Computed values

Y2MgAg3 in P-3m1, No. 164 / DFT (PBEsol) / phonon-limited resistivity at 300 K 67.4 μΩ cm
MgZnO2 in Pmc21, No. 26 / an optimally tuned hybrid (PBE-based) / tuned share of exact exchange at short range 30.7 % / spread of the Wannier function that it's tuned on 0.89 Å²
MgHfF6 in R-3, No. 148 / HSE06 hybrid DFT / calculated band gap 9.91 eV
Hf4Os5Al(103) in P4/mmm, No. 123 / r2SCAN meta-GGA / surface energy 2.97 J/m2